r²SCAN+U run on trigonal AsCa3F5Mn in P-3m1 finished: density = 3.57 g/cm³
r2SCAN run on monoclinic Cd2Mg3O5 in P2_1/m finished: density = 5.62 g/cm³, energy above competing phases = 78 meV/atom, cohesive energy = 4.36 eV/atom